When Sc3Mn3Al7Si5 (P63/mmc) is calculated with DFT (r2SCAN) (remark: The state that began with all its spins parallel has moments of quite other sizes, and lies 6.0 meV per spin above this order in r2SCAN, which is far less than in the model. So its spins don't follow the model, and none of these values can be relied on), the TCW is -82 K. When CoMoRu₂ (P4/mmm, No. 123) is calculated with DFT (r2SCAN) (remark: The state that began with all its spins parallel has moments of quite other sizes, and lies 10 meV per spin above this order in r2SCAN, which is far less than in the model. So its spins don't follow the model, and none of these values can be relied on), the TCW is 31 K, the fastest spin-wave speed is 86 km s⁻¹ and the slowest magnon speed is 63 km s⁻¹. We ran DFT (r2SCAN) on FeInNb₂ (P4/mmm, No. 123) and found that its TCW is -166 K. We ran DFT (r2SCAN) on Fe₃Hf₂Zr (P4/mmm, No. 123) and found that its TCW is 174 K, its spin-wave bandwidth is 380 meV and its fastest spin-wave speed is 75 km s⁻¹. When Na2Mn2SnS6 (C2/m) is calculated with DFT (r2SCAN), the TCW is -127 K. We ran DFT (r2SCAN) on MnPTa (Pnma, No. 62) and found that its TCW is 168 K and its slowest magnon speed is 24 km s⁻¹. We ran DFT (r2SCAN) on MgMnO2 (R-3m) and found that its TCW is -320 K. When ScCrC2 (P63/mmc) is calculated with DFT (r2SCAN), the TCW is -193 K. We ran DFT (r2SCAN) on Ge₂Mn₃SiTi₃ (P6̄2m, No. 189) and found that its TCW is 589 K. When ordered TiIn₀.₅Al₀.₅ (Pmmn, No. 59) is calculated with DFT (r2SCAN), the TCW is 259 K. We ran DFT (r2SCAN) on Cr2VS4 (C2/m) (remark: With all its spins parallel, the crystal lies 158 meV per spin above this order in r2SCAN, which is far more than in the model. So its spins don't follow the model, and none of these values can be relied on) and found that its TCW is -43 K, its fastest spin-wave speed is 18 km s⁻¹ and its slowest magnon speed is 9.3 km s⁻¹. When Al₈Mn₄Th (I4/mmm, No. 139) is calculated with DFT (r2SCAN) (remark: With all its spins parallel, the crystal lies 8.0 meV per spin above this order in r2SCAN, which is far more than in the model. So its spins don't follow the model, and none of these values can be relied on), the TCW is 1480 K. We ran r2SCAN+U on Br₃Ca₂EuSb (P4/mmm, No. 123) and found that its TCW is -23 K. When FeNb₆W (I4/mmm, No. 139) is calculated with DFT (r2SCAN), the TCW is 288 K. We ran DFT (r2SCAN) on CFe₂Ga₂Sc (P4/mmm, No. 123) and found that its TCW is -175 K. When V7Ni6 (R-3m) is calculated with DFT (r2SCAN), the TCW is 109 K.